First-principles data

Q: What does HSE06@PBE give for ZnPbTe2 [P3m1, No. 156]?
A: The calculated lowest direct band-gap energy E_dir is 1.380 eV.

Task: estimate the DFT-PBE result for Sc2YLaO6 [P4/mmm, No. 123] (constrained to the LaYFe2O6 lattice).
Answer: calculated lowest direct band-gap energy E_dir 2.469 eV

Q: What does DFT-PBEsol give for Ga3PSb2 [I-4m2, No. 119] (remark: doubtful: the gap is so narrow that the bands may be crossed or inverted)?
A: The calculated lowest direct band-gap energy E_dir is 0.072 eV.

Task: estimate the PBE0 result for GeHfO3 [Pm-3m, No. 221].
Answer: calculated lowest direct band-gap energy E_dir 3.580 eV